First-principles data

TaNbCN [P4/mmm]; PBEsol; average DOS within approximately ±0.2 eV of the Fermi level: 0.387 states/eV per atom; average v_F: 8.744 10⁵ m/s